DFT (r2SCAN) run on LaLi2Mg2Sb4Sc (P-3m1) finished: density = 4.56 g/cm³, E_hull (compound itself excluded from the hull) = 75 meV per atom, cohesive energy (E_coh) = 3.35 eV per atom, Fermi-level density of states = 0.05 per eV per atom